DFT results

Within r²SCAN, SrGeO2(OH)2 [Cc, no. 9] is found to have a hole polaron level above the VBM of 2.68 eV and a STH binding energy of 1.05 eV.
Cs2Zn3S4 [Ibam] was studied in r²SCAN, where its hole polaron level above the VBM equals 0.94 eV and its STH binding energy equals 0.19 eV.
pyrochlore Y2Hf2O7 [Fd-3m] was studied in r²SCAN, where its hole polaron level above the VBM equals 1.84 eV, its STH binding energy equals 0.59 eV and its depth of the self-trapped hole level on O equals 1.84 eV.
barium germanate [P212121, no. 19] was studied in r²SCAN, where its hole polaron level above the VBM equals 2.20 eV and its STH binding energy equals 0.87 eV.
Ba3SnO4 [Pmn21, no. 31] was studied in r²SCAN, where its hole polaron level above the VBM equals 1.72 eV and its STH binding energy equals 0.538 eV.
Within r²SCAN, Ag2GaAlO4 [P-3m1, no. 164] is found to have a hole polaron level above the VBM of 0.39 eV and a STH binding energy of 0.08 eV.
Within r²SCAN, calcium imide [I4mm, no. 107] is found to have a hole polaron level above the VBM of 0.75 eV and a STH binding energy of 0.20 eV.
BaZn2O3 [Immm, no. 71] was studied in r²SCAN, where its hole polaron level above the VBM equals 1.03 eV, its STH binding energy equals 0.10 eV and its depth of the self-trapped hole level on O equals 0.00 eV.
AgZn2BO4 [I-42m, no. 121] was studied in r²SCAN+rVV10, where its hole polaron level above the VBM equals 1.17 eV and its STH binding energy equals 0.41 eV.
Within r²SCAN+rVV10, Li3Mg2SbO6 [C2/m, no. 12] is found to have a hole polaron level above the VBM of 2.36 eV and a STH binding energy of 0.84 eV.
Bi6Ti3WO18 [P1, no. 1] was studied in r²SCAN, where its hole polaron level above the VBM equals 1.07 eV and its STH binding energy equals 0.42 eV.
Within r²SCAN, RbCO2N5 [Cc] is found to have a hole polaron level above the VBM of 2.00 eV and a STH binding energy of 0.866 eV.